Calculations on extra O atom at an interstitial site near the amorphous ZrO$_{2}$/amorphous Al$_{2}$O$_{3}$ interface (1.2 Å into the amorphous Al2O3 from interface 2, bonded to 1 Al + 1 O + 1 Zr at charge 0, bonded to 2 Al + 1 Zr at charge -2, Fermi level at the VBM of amorphous ZrO2, against O2 molecules) with HSE (remark: one site in one model; the defect moves or rebonds away from this site; not converged with the cell's size; its depth differs with its charge; not checked against measurements) yield a formation energy of the defect with charge q = -2 of 4.92 eV.

With rev-vdW-DF2//r²SCAN+rVV10, we obtain for the reaction Al(OH)* + 2 F* → Al vacancy + AlF2(OH)(g) at a top Al atom (originally bonded to 3 F and 3 O) on F-terminated α-Al$_{2}$O$_{3}$(0001) (10.2 F/nm²) (after surface restructuring, in a cell of 1.37 nm²) (remark: not checked against measurements; the surface has many rebuilt forms, and lower ones may exist) an etch product desorption energy of 4.70 eV.

Calculations on beryllium substituting for silicon in 3C-silicon carbide (3C polytype, charge -1, spin 1/2, about C3v symmetry, nucleus: Si with 4 C at 1.88 to 1.89 Å, 3.47 Å from the atom with the most spin, mean of 3 alike) with PBEsol on HSE06 geometries (remark: the isotropic part lacks core polarization) yield an isotropic part of the ²⁹Si hyperfine tensor of 3.08 MHz and an A$_{dip}$(²⁹Si) (A∥ = A$_{iso}$ + 2A_dip) of -0.23 MHz.

Calculations on rutile TiO$_{2}$ codoped with 2 Y_Ti and 1 Mo_Ti per 16 f.u. (lowest in energy of the arrangements tried, relaxed to σ$_{ij}$ = 0, P1 space group, indexed on the ideal rutile cell with a ≤ b) with GGA-PBEsol (remark: not checked against measurements; the rutile cell is partly reconstructed; the rutile cell can't hold a distortion that may lower it; the cell is polar, so this may be a frozen ferroelectric's response; undoped rutile TiO2 comes out much too soft; includes local shifts around the defects) yield a point-charge polarization with formal ionic charges of 10.1 μC/cm².

Calculations on bilayer GaSe-type In$_{2}$SSe, AbbA CbbC stacking, top layer flipped relative to the bottom one so that Se faces Se, top layer Se-In-In-S from the bottom (stacking notation starts at the bottom, capitals mark anions) with r²SCAN+rVV10 (remark: not checked against measurements) yield an E$_{rel}$ vs. AbbA BaaB stacking of 3.28 meV per unit cell, a vertical distance between the nearest atomic planes of adjacent layers of 3.148 angstrom, an ω$_{shear}$ (rigid layers) of 12.7 1/cm and a rigid-layer LBM frequency of 22.9 1/cm.

With HSE06 on r²SCAN geometries, we obtain for a Zn atom (bonded to 4 O at 1.93 to 2.10 Å) in amorphous In-Zn-O with In:Zn = 1:2 (defect-free, melt-quenched sample 3) (remark: such values missed their lab check; a learned potential made the glass) a C_Q (e²qQ/h) of ⁶⁷Zn of 43.2 MHz.

With RPBE on rescaled PBEsol geometries, we obtain for the (553) facet of cubic cobalt (Fm-3m, No. 225) (stepped surface with (111) terraces, unreconstructed) (remark: not checked against measurements) a specific surface energy of 2.0 J m⁻². In the lab, Co (Fm-3m) shows a mean surface energy of 2.282 J/m² (high temperature, near melting point).

With HSE, we obtain for manganese substituting for hafnium in ordered Hf$_{0.5}$Zr$_{0.5}$O$_{2}$ (Pc, No. 7) (polar orthorhombic phase, Hf and Zr in alternate (001) planes, charge -2, spin 5/2, about C1 symmetry, nucleus: Zr with 7 O at 2.06 to 2.26 Å, 3.43 Å from the atom with the most spin) (remark: hardly checked against measurements for such a metal; the isotropic part lacks core polarization) a ⁹¹Zr anisotropic hyperfine coupling constant b (A∥ = a + 2b) of -0.17 MHz.

Calculations on an additional S atom in a-TaN (average over simulation cells, zero-point energy not included) with RPBE on rescaled r²SCAN geometries (remark: not checked against measurements; the glass itself settled at a site, which makes this unsure; the glass itself settled at a saddle, which makes this unsure; a most stable site has a host atom moved to another place, and a lower one may have been missed; one hop may have a higher saddle; leaves out a cell with no converged saddle; for H in metallic glasses such barriers are mostly above the measured ones; a learned potential made the glass) yield a diffusion barrier of 4.58 eV.

Calculations on As on B's site next to interstitial H in cubic BAs (F-43m) (charge 0, C3v symmetry, local vibrational mode: the 2nd highest of 2, a bend or wag of H across its bond to As, 2-fold degenerate) with RPBE at r²SCAN's lattice yield a harmonic frequency calculated in the 64-atom host supercell with one k-point of 956 1/cm.

Calculations on the gas-phase ligand exchange W((CH3)3CN)2(N(CH3)2)2 + Si2H6 → WH((CH3)3CN)2(N(CH3)2) + CH3N(CH3)SiH2SiH3 with ωB97M-V//ωB97X-D3(BJ) (remark: not checked against measurements) yield a ΔH$_{rxn}$ at 298 K of 17.9 kJ mol⁻¹, a reaction Gibbs free energy (T = 100 °C, p = 1 bar) of 7.4 kJ mol⁻¹, a reaction Gibbs free energy (T = 200 °C, p = 1 bar) of 4.3 kJ mol⁻¹, a reaction Gibbs free energy (T = 300 °C, p = 1 bar) of 1.1 kJ mol⁻¹ and a reaction Gibbs free energy (T = 400 °C, p = 1 bar) of -2.2 kJ mol⁻¹.

Calculations on a Si atom (bonded to 1 H at 1.78 Å and 4 C at 1.90 to 1.95 Å; bonded to the added H; 6.8 Å into the 4H-SiC from the interface) at interstitial H (charge -1; 6.8 Å into the 4H-SiC from the interface) in a stack of nitrided SiO2 on 4H-SiC(11-20) with PBEsol ΔSCF on HSE06 geometries (remark: atoms' shifts narrowly missed their lab check; one small model of the interface; the frozen core made Si's shifts 12% too large in test molecules) yield an E$_{B}$(Si 2p, with defect) − E$_{B}$(Si 2p, same atom without defect) of -0.53 eV, a Si 2p binding-energy shift excluding final-state screening, vs. the same atom with no defect of -0.47 eV and a final-state contribution to the Si 2p core-level shift relative to the same atom without the defect of -0.06 eV.

With RPBE ΔSCF on r²SCAN+rVV10 geometries, we obtain for a surface Mo atom (bonded to 10 Mo, and to N and C of the adsorbate; 0.1 Å above the adsorbate-free surface's top heavy atom) beside reacted SiH2(NEt2)2 (split into C8H21N2Si (on Mo) and H (on Mo)) on bare (110)-oriented molybdenum surface (coverage = 0.65/nm2) (remark: its lab check passed, but had no case like this; other products may be lower) a Mo 3d5/2 BE (vs. E$_{F}$, one-point calibration to experiment) of 227.88 eV and a molybdenum 3d5/2 core-electron binding energy shift (ΔCEBE) from the same level in the substrate of -0.01 eV.

With r²SCAN, we obtain for an O atom (bonded to 2 In and 1 Ga; 3.10 Å from the defect) at an O vacancy (charge 0; the missing O was bonded to 1 In and 2 Ga; nearest metals In at 1.5 Å, Ga at 1.9 Å, In at 3.2 Å, Ga at 3.2 Å and Ga at 3.4 Å) in amorphous In-Ga oxide (In:Ga = 2:1) (remark: such values missed their lab check; a learned potential made the glass; includes a lasting rearrangement of the glass) an oxygen-17 quadrupolar coupling C_Q of 4.13 MHz and a quadrupole asymmetry parameter η of 0.67.

With r²SCAN, we obtain for thallium replacing silicon at the Shockley partial of 30° character in cubic silicon (Fd-3m, No. 227) (Burgers vector 1/6⟨112⟩, line along ⟨110⟩, glide plane (111), core structure: glide set, with its core atoms paired along the line, one defect per 15.4 Å of line) a nearest-neighbor distance of Tl at the dislocation core, charge state -1 of 2.54 angstrom, a Löwdin Q(Tl), core site, charge state -1 of -0.20 e, a distance of the lowest-energy site from the dislocation core centre, charge state -1 of 3.2 angstrom and an excess Voronoi volume of its most stable site in the clean dislocation core, for charge state -1 of 5.3 %.

Calculations on the etch step NF3(g) → 2 F (each on 3 Ta) + NF (on 3 Ta) (NF3 breaking its N-F bond) on clean θ-phase TaN(0001) surface with tantalum termination (simulation cell with a 0.89 nm² cross-section parallel to the surface) with rev-vdW-DF2//r²SCAN+rVV10 (remark: not checked against measurements; its electronic state is in doubt; the surface is metastable, as it has a lower form) yield an E$_{ads}$ before reaction (negative = bound) of -0.39 eV and a reaction energy relative to the separated reactants of -11.25 eV.